DFT results

crystal  space group  theory  absorption of a small sphere in water (400 to 700 nm) [μm²/μm³]  absorption of a small sphere in water (700 to 1350 nm) [μm²/μm³]
KBaAu2H6  No. 15  DFT-r2SCAN  10  20
BaMg7Al5  No. 44  DFT-r2SCAN  9.4  2.4
SrAg4In4  No. 87  DFT-r2SCAN  11  3.1
VNi6Al  No. 123  DFT-r2SCAN  10  2.1
Ca2Cu4GeSb3  No. 115  DFT-r2SCAN  14  6.8
Ba2Ga3Si  No. 69  DFT-r2SCAN  12  4.4
ScNbH4  No. 123  DFT-r2SCAN  20  7.9
Y8GeAs4S3  No. 166  DFT-r2SCAN  12  13
Ba3SnN  No. 194  r2SCAN+rVV10  15  9.4
Ta3V2W4  No. 164  DFT-r2SCAN  12  4.8
Hf3Pt2Al4  No. 12  DFT-r2SCAN  14  5.3
LiYCu2As2  No. 164  DFT-r2SCAN  12  3.4
Ra2EuTeO6  No. 225  DFT-r2SCAN  3.0  3.9
Y5MgCu4  P4/mmm  DFT-r2SCAN  30  7.1
Ag6CrSiO8  No. 141  DFT-r2SCAN  8.1  0.84
BaNi2Zn3  No. 63  DFT-r2SCAN  23  5.1
MnRhZn2  No. 139  DFT-r2SCAN  14  8.3
Mn2Co4Zn2C  I4/mmm  DFT-r2SCAN  15  4.5
ScHfAg  No. 12  DFT-r2SCAN  16  4.3
ordered BaAl2Ge1.5Si0.5  No. 115  DFT-r2SCAN  11  5.2
ThCoSiC  P4/nmm  DFT-r2SCAN  15  7.3
In2Ga2Ge  No. 127  DFT-r2SCAN  5.0  1.3
SrPdPtAl2  No. 129  DFT-r2SCAN  33  4.7
BaAg3Sn2  No. 12  DFT-r2SCAN  19  7.7
Li2La3Pb4  No. 12  DFT-r2SCAN  13  4.6
LaY2Ir9  No. 166  DFT-r2SCAN  11  3.0
Ca4Pd2Pt  No. 166  DFT-r2SCAN  30  7.1
ScMg5  No. 12  DFT-r2SCAN  13  3.0
Pd4Cu3Sb2  No. 12  DFT-r2SCAN  22  5.4
La8CuSn2  No. 12  DFT-r2SCAN  18  4.7
YZn  No. 63  DFT-r2SCAN  30  6.5
SrNi3Zn6  No. 160  DFT-r2SCAN  15  4.5